DFT results

am-SiO2 with a surface OH concentration of 4.1 per nm², C atom (in C7H11NZr; bonded to 3 H and N; one of 2 alike) of the adsorbed product of the step O-H* + O-Zr(C5H5)(NMe2)2* → (O)2Zr(C5H5)(NMe2)* + HNMe2 (earlier: ZrCp(NMe2)3 binds at O-H and loses NMe2 as HNMe2), 0.69 nm⁻² coverage
functional: r²SCAN ΔSCF on r²SCAN+rVV10 geometries
remark: its lab check passed, but had no case like this; one small patch, and a learned potential made the glass; the surface is metastable, as it has a lower form; the product may have lower forms
C 1s core ionization energy (relative to the vacuum level of the surface with no adsorbate, calibrated using one experimental peak): 291.29 eV